Computed values

We ran B3LYP-D4/C-PCM with no outer waters on [Au(C2H2N3)2]⁻(aq) (linear, singlet, ligand bound by 2 ring N; ligand, in any protonation state: 1,2,4-triazole) and found that its zero-point vibrational energy is 257.4 kJ/mol and its CN of Au is 2.